First-principles data

wurtzite aluminium nitride (space group P6_3mc, No. 186), pair made of aluminum-site magnesium and aluminum-site lithium, charge 0, spin 3/2, about Cs symmetry, nucleus: Al with 4 N at 1.87 to 1.89 Å, 5.0 Å from the atom with the most spin, mean of 2 alike
functional: DFT-HSE06
remark: the isotropic part lacks core polarization
smallest-magnitude principal value of the ²⁷Al hyperfine tensor: -8.48 MHz
intermediate-magnitude principal component of A(²⁷Al): -9.56 MHz
²⁷Al principal hyperfine constant Aii (largest in magnitude): -9.72 MHz

alpha-aluminum(III) oxide (space group R-3c, No. 167), pair made of aluminum-site hafnium and aluminum-site carbon, charge +1, spin 1/2, about C3 symmetry, nucleus: Al with 6 O at 1.84 to 1.96 Å, 2.95 Å from the atom with the most spin, mean of 3 alike
functional: DFT-HSE06
remark: this charge is never the stable one; the isotropic part lacks core polarization
smallest-magnitude principal value of the ²⁷Al hyperfine tensor: 4.40 MHz
intermediate-magnitude principal component of A(²⁷Al): 4.82 MHz
²⁷Al principal hyperfine constant Aii (largest in magnitude): 7.44 MHz